| Crystal | Symmetry | System | Functional | Remark | Result |
|---|---|---|---|---|---|
| Zr4IrGa | P4/mcc | - | HISS | - | electronic density of states near the Fermi level (within about 0.4 eV) 0.929 states/eV per atom |
| MgSc2Au4Al | R-3m | Sn on the Mg site (Sn_{Mg}), 1 in 4 | r²SCAN | - | electronic density of states near the Fermi level (within about 0.4 eV) 0.414 states/eV per atom |
| YMn4Si2 | Cmmm | - | r²SCAN | - | electronic density of states near the Fermi level (within about 0.4 eV) 0.620 states/eV per atom |
| IrRh2Ni5 | I4/mmm | neutral Rh on the Ir site (Rh_{Ir}), 32-atom cell | r2SCAN+rVV10 | - | electronic density of states near the Fermi level (within about 0.4 eV) 1.173 states/eV per atom; spin polarization near EF -44.00 %; total magnetic moment per cell 25.56 μ_B; highest spin moment of any atom 0.987 μ_B |
| Ni5Ga2Si | I4/mmm | - | AM05 | doubtful: the average over energy may be far from the value at the Fermi level itself, and can even change the other way | electronic density of states near the Fermi level (within about 0.4 eV) 0.595 states/eV per atom |
| Ta4AlC3 | P63/mmc | La substituting for Ta (6-fold site), 12.5% La | PBEsol | - | electronic density of states near the Fermi level (within about 0.4 eV) 0.278 states/eV per atom |
| SrYPb6 | Fm-3m | - | LAK | - | electronic density of states near the Fermi level (within about 0.4 eV) 0.415 states/eV per atom |
| Pd3Se4 | R-3m | Te substituting for Se (site 1 of 2), 1 in 16 | TM | - | electronic density of states near the Fermi level (within about 0.4 eV) 0.399 states/eV per atom |